First-principles data

| formula | symmetry | case | method | result |
|---|---|---|---|---|
| tetragonal Nb$_3$Ni$_2$ | I4/mmm | (110) slab, 9.0 Å film | DFT (PBEsol) | calculated band gap 0.00 eV |
| tetragonal TaNb$_4$Se$_4$ | I4/m | - | r2SCAN meta-GGA | density of states within about 0.4 eV of the Fermi level 0.504 states/eV per atom; energy of mixing from Nb5Se4 and Ta5Se4 in the I4/m structure -21.36 meV/atom |
| rhombohedral NiFe | R3m | Pt-for-Ni substitution (site 3 of 4), 6.25% Pt | DFT (PBEsol) | density of states within about 0.4 eV of the Fermi level 1.159 states/eV per atom; spin polarisation near the Fermi level -29.34 %; net spin moment of the cell 49.43 μB; largest spin moment on one atom 2.616 μB |
| Pb3SeTe2 | Pmmn | (100) surface, 6.7 Å film | DFT (PBEsol) | work function 4.48 eV |